DFT results

iodosodalite (Al$_3$INa$_4$O$_{12}$Si$_3$) / DD-r2SCANH with spin-orbit coupling / E$_g$^dir − E$_g$ (DD-r2SCANH) 0.00 eV
CaMgSi [P4/nmm] / DD-r2SCANH / E$_g$^dir − E$_g$ (DD-r2SCANH) 0.03 eV